Computed values

Calculations on the (100) surface of body-centered tetragonal ZnO (5.5-Å-thick slab) with PBEsol yield a surface energy of 0.62 J/m2.
Calculations on the (11-20) surface of AlCu (R-3m) (8.3-Å-thick slab) with PBE (remark: doubtful: it includes the strain energy of another functional's geometry) yield a surface energy of 1.14 J/m2.